Calculated properties

Nb2SnC MAX phase by PBEsol + Boltzmann transport (remark: the same calculation in r2SCAN missed its lab check) => EMFP at 295 K, ∥ a (ρλ product / phonon-limited resistivity) 7.89 nm, c-axis electron mean free path at 295 K, ρλ/ρ_ph 6.87 nm, current-weighted average electronic mean free path in the a direction at 295 K 8.30 nm, current-weighted average electronic mean free path in the c direction at 295 K 7.42 nm
reaction Si(CH3)(OC(CH3)(CHC(CH3)(O)))* → acac* + SiCH3* on Ni(111), acac: acetylacetonate by r2SCAN+rVV10//rev-vdW-DF2 (remark: the same calculation in rev-vdW-DF2 missed its lab check; the saddle has no imaginary mode on a rigid slab) => activation barrier relative to the adsorbed reactant 0.65 eV
In3AlAs4 (indium aluminum arsenide) (space group P-43m), C_Al, ordered alloy by r2SCAN+rVV10 => number of singly occupied orbitals in the +1 charge state 0.0, number of singly occupied orbitals in the 0 charge state 1, m_loc(C), q = 0, PAW-sphere projection 0.12 μB
stepped Ir(211) with one Ir atom at a depth of 0.7 Å replaced by Ta by BEEF-vdW on rescaled rev-vdW-DF2 geometries (remark: the same calculation in rev-vdW-DF2 missed its lab check on pure metals) => substitution energy E_sub (Ta on the Ir site, elemental solid reference states) -2.04 eV, E_seg (vs. equivalent site 4.6 Å deep, negative when this site is preferred) -0.05 eV
low-density non-crystalline InGaZnO4 (mass density 4.75 g/cm³), Ga atom (bonded to 4 O; 2.84 Å from the defect) at interstitial H (charge -1; as H on metal; nearest metals In at 1.7 Å, Ga at 2.8 Å, Ga at 3.5 Å and Zn at 3.7 Å) by r2SCAN (remark: such values missed their lab check; a learned potential made the glass; usually not the lowest form at this charge; the sign means little, as η is near 1) => C_Q(⁷¹Ga) 22.4 MHz, electric-field-gradient (EFG) asymmetry η 0.91
Ti(N(CH3)2)2Cl2 + AlCl2 → Ti(N(CH3)2)2Cl + AlCl3 (all species adsorbed on Al3Ti(110), Al termination) by RPBE//rev-vdW-DF2 (remark: this method puts whole depositions too far uphill) => reaction energy for separately adsorbed reactants and products -0.29 eV
amorphous mixed oxide of indium, gallium and zinc in the atomic proportions 4:2:3, O atom (bonded to 3 In and 1 Zn at 2.12 to 2.26 Å), quenched structure 4, no defects by r2SCAN with semicore states (remark: such values missed their lab check; a learned potential made the glass) => C_Q (e²qQ/h) of ¹⁷O -3.52 MHz
Si-terminated C49-TiSi2(021) slab (cell edges a < c < b) with adsorbed SiCl2 by detailed balance with unit sticking on RPBE//rev-vdW-DF2 (remark: the same calculation in rev-vdW-DF2 missed its lab check on binding energies) => log10 of the rate constant for desorption in s⁻¹ at 200 °C 2.0, log10 of the rate constant for desorption in s⁻¹ at 300 °C 4.5, log10 of the rate constant for desorption in s⁻¹ at 400 °C 6.3